First-principles data

| compound | symmetry | system | theory | ionization energy [eV] | experimental value |
|---|---|---|---|---|---|
| ZrTiO4 | C2 | (100) surface, 7.3 Å film | PBE | 7.61 | - |
| KSbS2 | C2/c, no. 15 | (001) facet, 5.8-Å-thick slab | PBE0@PBE | 5.69 | - |
| tetradymite-type Sb2SeTe2 | R-3m | sheet, 1 layer | r2SCAN+D4 | 5.01 | - |
| BaH2 | Pnma, no. 62 | (001) facet, 3.9-Å-thick slab | PBEsol | 3.72 | - |
| BN | - | C substituting for N in a sheet, 1 in 16 | PBE | 5.43 | - |
| In6SbAs2P3 | P31m, no. 157 | (10-10) facet, 13.0-Å-thick slab | PBE | 4.93 | - |
| 3C-SiC | F-43m, no. 216 | (110) facet, H-terminated 10.8 Å slab | r2SCAN | 5.29 | - |
| stishovite (SiO2) | P4_2/mnm, no. 136 | (110) facet, 11.8-Å-thick slab | WC | 7.97 | SiO2 (amorphous): ionisation energy 9.4 eV |